Calculated properties

compound, case, theory, remark, lattice constant a [Å], lattice constant c [Å]
wurtzite AlN with Be on 16.7% of the cation sites and Ti on 16.7% of the cation sites, "stress-free, one quasi-random Al32Be8Ti8N48 cell", HSE, not checked against measurements, 3.110, 4.867